First-principles data

Formula	Space group	Functional	Lowest optical phonon at the zone centre (negative if imaginary) [cm⁻¹]	Mean lattice thermal conductivity at 300 K [W/(m K)]	Mean lattice thermal conductivity at 300 K with a single isotope of each element [W/(m K)]
Mg2ZrO4	Imma	PET-OMAD-S (machine-learned potential)	90.29	13.15	13.49